DFT results

With r2SCAN, we obtain for trigonal HgCd5S6 (P3m1, No. 156) a unit-cell edge length a of 4.174 Å and a c of 20.36 Å.

Calculations on A15 PbNb3 with PBE (remark: doubtful) yield an average DOS within approximately ±0.4 eV of the Fermi level of 1.070 states/eV per atom.

Calculations on tetragonal InKTe2 (I4/mcm, No. 140) with mBJ yield a reciprocal of the direction-averaged inverse hole effective mass of 0.749 m_0.

Experimentally, undoped SiO2 (phase not stated) has a band gap of 9.0 eV (300 K). Calculations on the neutral Cu_i defect in hexagonal SiO2 (silicon dioxide) (P6322, No. 182) (simulation box of 36 atoms) with HSEsol (remark: doubtful) yield a calculated widest gap in the density of states around EF of 1.868 eV.

Calculations on a sheet of WMoSe4 (Pmma) (2 layers) with PBE+D3(BJ) yield a conduction band minimum below the vacuum level of 3.9 eV.

Calculations on rhombohedral InGaSbBi (R3m, No. 160) with optB88-vdW (remark: doubtful: it includes the strain energy of another functional's geometry) yield an E_f of 0.0 eV/atom.

Calculations on the rhombohedral ordered Mg0.5Zn0.5O (11-20) surface (R-3m, No. 166) (film thickness 7.6 Å) with PBE yield a conduction band minimum below the vacuum level of 4.2 eV.

With r2SCAN, we obtain for Cu substituting for Hg in HgZn3S4 (P-4m2) (under +1.2% of biaxial strain in the (001) plane (on the ordered crystal's own axes), 1 in 4) (remark: doubtful) a net μ_spin per cell of 0.384 Bohr magnetons and a maximum atom-resolved spin moment of 0.160 Bohr magnetons.

With r2SCAN, we obtain for Ga substituting for Cd in Cd2TeSe (P-4m2) (1 in 16) a calculated widest gap in the density of states around EF of 0.729 eV and a calculated gap between the highest occupied and lowest unoccupied levels of 0.000 eV.

With PBEsol, we obtain for the Ga_Si defect (site 4 of 5) in trigonal TaSi5C6 (P3m1, No. 156) (1-in-20 replacement) an average DOS within approximately ±0.4 eV of the Fermi level of 0.183 states/eV per atom.

Calculations on the Fe_Ga defect in orthorhombic AlGa2As3 (Imm2, No. 44) (1-in-10 replacement) with PBEsol (remark: doubtful: the moment doesn't fit the electron count, so bands are partly filled on this k-mesh) yield a net μ_spin per cell of 4.539 Bohr magnetons and a maximum atom-resolved spin moment of 3.089 Bohr magnetons.

With r2SCAN, we obtain for the neutral V_Cd defect in tetragonal CdTi2 (I4/mmm, No. 139) (simulation box of 27 atoms) an average outward displacement of the defect's nearest neighbors of -0.029 Å and a displacement d_max of the most displaced host atom of 0.115 Å.

Calculations on the tetragonal Ru2NbTi (110) surface (P4/mmm, No. 123) (film thickness 8.6 Å) with PBEsol yield a work function of 4.5 eV.

Calculations on the In_Mo defect (next to 4 S and 2 Se) in a sheet of ordered MoSe0.5S1.5 (25% In-doped) with PBE yield a work function of 5.5 eV.

With r2SCAN+D4, we obtain for the monoclinic GaAlIn2P4 (010) surface (Cm, No. 8) (film thickness 10.1 Å) a surface energy σ of 0.9 J m-2.

Calculations on the (11-20) surface of IrCuAl4 (R-3m) (8.3 Å film) with PET-OMAD-S (machine-learned potential) yield a surface energy σ of 1.5 J m-2.